| Crystal | Symmetry | System | Functional | Result |
|---|---|---|---|---|
| RuAl | Pm3̄m | random substitution of aluminum by silicon, 25.0 per 100 lattice sites, or 50% of the Al sites | DFT (PBEsol) | volumetric mass density 8.42 g/cm³; relative volume difference from the pristine crystal with the same number of sites (uncertain by 0.5 percentage points or more) -3.9 % |
| solid Ti2(dmae)4(C2H4O2)2 (C2H4O2 has SMILES [O-]CC[O-]) | - | molecular crystal, space group P-1, 1 formula unit per primitive cell | rev-vdW-DF2 | dens. 1.391 g/cm³; wavenumber of the lowest-lying optical phonon at the Brillouin zone center 34 1/cm |
| solid-phase Cu₄(O₂CCF₃)₄ | - | molecular crystal, space group P21/c, 4 formula units per primitive cell, an ordered model of a disordered crystal | rev-vdW-DF2 | dens. 2.790 g/cm³; unique-axis length 14.906 Å |
| solid C12H37B2N5Si2 (SMILES CN(C)B(N[Si](C)(C)C)N(B(N(C)C)N(C)C)[Si](C)(C)C) | - | molecular crystal, space group P21/c, 4 formula units per primitive cell | rev-vdW-DF2 | dens. 1.079 g/cm³; unique-axis length 11.670 Å; wavenumber of the lowest-lying optical phonon at the Brillouin zone center 26 1/cm |
| solid Li2(hmds)2(C5H10O)2 (C5H10O has SMILES C1CCOCC1) | - | molecular crystal, space group P21/c, 4 formula units per primitive cell | rev-vdW-DF2 | dens. 1.071 g/cm³; unique-axis length 19.600 Å |
| solid Cr(C4H7)(C5H5)(CO)2 (C4H7 has SMILES C=C([CH2-])C) | - | molecular crystal, space group P21/c, 4 formula units per primitive cell | rev-vdW-DF2 | dens. 1.536 g/cm³; unique-axis length 9.047 Å; wavenumber of the lowest-lying optical phonon at the Brillouin zone center 40 1/cm |
| Cu | Fm3̄m | random substitution of copper by germanium, 5.8 per 100 lattice sites | DFT (PBEsol) | volumetric mass density 9.23 g/cm³; relative volume difference from the pristine crystal with the same number of sites (uncertain by 0.5 percentage points or more) 2.3 % |
| solid Al2(C7H16NO)2(tBu)4 (C7H16NO has SMILES CC(C)(C)NCCC[O-]) | - | molecular crystal, space group C2/c, 4 formula units per primitive cell, hypothetical packing copied from the Ga analogue, an ordered model of a disordered crystal | rev-vdW-DF2 | dens. 1.055 g/cm³; unique-axis length 11.054 Å |